DFT results

formula & symmetry & theory & remark & mixing energy relative to NaBaAgSnS$_4$ and NaBaAgSnTe$_4$ in the I-4 structure [meV/atom] \\
\hline
NaBaAgSnTeS3 & P1 & LDA & doubtful: it includes the strain energy of another functional's geometry & 18.03 \\
NaBaAgSnTe3S & P1 & HSE & doubtful: it includes the strain energy of another functional's geometry & 15.05 \\